Simulation summary

HSE06 hybrid DFT run on RbSnAlF6 [P1] finished: calculated smallest direct gap = 6.196 eV
GGA-PBEsol run on LaY5Mo2O12 [P1] finished: total magnetic moment per atom = 0.30 Bohr magnetons per atom
PET-MAD-S 1.6 (machine-learned potential) run on Ga2Al3BN2As4 [Cm] finished: VRH shear modulus G = 47.88 GPa, Young's modulus (Voigt–Reuss–Hill average) = 121.4 GPa, highest Γ-point phonon frequency of the simulation cell = 879.0 cm⁻¹, VRH Poisson's ratio = 0.268, polycrystalline longitudinal sound velocity = 5.819 km s⁻¹, vt (polycrystal) = 3.275 km s⁻¹
r2SCAN meta-GGA run on Hf3CuAl3Si2 [P-62m] finished: formation energy from the elements = -0.57 eV per atom
r2SCAN meta-GGA run on Pb3SnS2Se2 [Cmmm], at 4 GPa finished: maximum first-shell bond length around lead = 2.998 Å, change in cell volume = -6.384 %
r2SCAN meta-GGA run on NaLiNb2O4 [P-6m2], 2 + 2 superlattice finished: cell volume per atom = 10.2 Å^3/atom
GGA-PBEsol run on ScGe [Cmcm] finished: cell volume per atom = 18.6 Å^3/atom
PBEsol+SOC run on KAcTe2 [P63/mmc] (remark: doubtful: it includes the strain energy of another functional's geometry) finished: formation energy from the elements = -1.41 eV per atom
r2SCAN meta-GGA run on NaAg2AlF6 [Fm-3m] finished: cell volume per atom = 12.3 Å^3/atom
PET-OMAD-S (machine-learned potential) run on AgInC4P2N2 [Cmm2] (remark: without LO-TO splitting) finished: highest Γ-point phonon frequency = 2237 cm⁻¹
r2SCAN meta-GGA run on W2Co3Al [Cmmm] finished: maximum first-shell bond length around aluminum = 2.705 Å
PET-OMat-S (machine-learned potential) run on Si-III, +1.5% biaxial strain in the (110) plane, other dimensions held finished: strain energy per atom = 5.125 meV atom⁻¹, average in-plane normal stress (+ tensile, − compressive) = 2.892 GPa
PET-OMat-S (machine-learned potential) run on Li2MgZnBi2 [P-4m2] (remark: without LO-TO splitting) finished: highest Γ-point phonon frequency = 302 cm⁻¹
GGA-PBEsol run on SrLuZn2Si2 [P-3m1] (remark: without LO-TO splitting) finished: highest Γ-point phonon frequency = 345 cm⁻¹
r2SCAN meta-GGA run on CsRbTl2Hg2S4 [P2] (remark: doubtful) finished: mh* (harmonic average over directions) = 0.944 m0
GGA-PBEsol run on WRu2Ni [P4/mmm], on the lattice of NbRu2Ni finished: N(E) within ~0.2 eV of EF = 0.639 states/eV per atom, average Fermi velocity = 4.295 10⁵ m/s, largest local magnetic moment (spin contribution) = 0.000 μ_B